Computed values

FePtNi3 (space group I4mm), +2% biaxial strain in the (001) plane
functional: MS2
density of states within about 0.2 eV of the Fermi level: 0.903 states/eV per atom
spin polarisation near the Fermi level: -61.03 %
largest spin moment on one atom: 2.992 μB

rock-salt LaAs (space group Fm-3m)
functional: revPBE
remark: doubtful
density of states within about 0.2 eV of the Fermi level: 0.073 states/eV per atom